Calculations on Y3NiPt2Pb3 (P-62m, hexagonal) with DFT-r2SCAN yield a worst-axis resistivity scaling figure of merit ρ0 × λ of 44.0 ×10⁻¹⁶ Ω m².

With DFT-r2SCAN, we obtain for Pd2Pt3Al2 (C2/m, monoclinic) a worst-axis resistivity scaling figure of merit ρ0 × λ of 13.1 ×10⁻¹⁶ Ω m².